DFT results

| compound | space group | case | functional | remark | result |
|---|---|---|---|---|---|
| MnIr₂ | #63 | - | SevenNet-0 (machine-learned potential) | not the ground state | volume 13.7 Å³/atom |
| Zr₃S₄Te₂ | #156 | under an applied pressure of 6 GPa | r2SCAN+D3(BJ) | - | change in volume -11.73 % |
| ordered Mg₀.₂₅Zn₀.₇₅Te | #215 | - | PBEsol | - | hole mass (harmonic mean over directions) 0.225 m_e; shear modulus (Hill average) 19.42 GPa; Young's modulus (Hill average) 51.00 GPa; elastic constant C11 62.45 GPa; elastic constant C12 36.91 GPa |
| Ba₂Hg₂PBiO | #8 | - | r2SCAN | doubtful: the cells may differ in a second way, such as a distortion that only some of them made, so their differences needn't come from the stated change | mean distance from the Hg site to its first shell of neighbours 2.518 Å |
| Rb₂CuBr₇ | #139 | - | rSCAN | doubtful: it includes the strain energy of another functional's geometry | energy of formation -1.04 eV/atom |
| MgHgZn₂TeSe₃ | #8 | biaxial ε∥ = -1.5%, (001) plane | r2SCAN | - | hole mass (harmonic mean over directions) 0.280 m_e; energy relative to the unstrained cell 2.272 meV/atom; mean in-plane stress, positive in tension -0.883 GPa |
| InAlB₂P₄ | #121 | - | WC | doubtful: it includes the strain energy of another functional's geometry | energy of formation -0.11 eV/atom |
| Cu₃Bi | #59 | - | PET-OMat-S (machine-learned potential) | - | shear modulus (Hill average) 29.26 GPa; Young's modulus (Hill average) 78.92 GPa; Poisson's ratio (Hill average) 0.348; longitudinal speed of sound in a polycrystal 3.523 km/s; transverse speed of sound in a polycrystal 1.699 km/s; elastic Debye temperature 223.9 K |